c-indium sesquioxide, In vacancy, charge +2, spin 3/2, on the In site with 6 O at a mean 2.19 Å, about C2 symmetry, nucleus: In with 6 O at 2.13 to 2.23 Å, 2.18 Å from the atom with the most spin, mean of 2 alike; PBEsol on HSE06 geometries (remark: a lower, rearranged state exists; the state is in doubt; the ground state is unsure; not a gapped ground state in this method; the isotropic part lacks core polarization); isotropic part of the ¹¹⁵In hyperfine interaction: -36.3 MHz; ¹¹⁵In anisotropic HF coupling A_aniso (A∥ = A_iso + 2A_aniso): -0.54 MHz